First-principles data

compound & symmetry & system & functional & workfunction [eV] \\
\hline
Rh$_8$Pt(110) & I4/mmm & t$_{film}$ = 11.4 Å & r²SCAN & 5.1 \\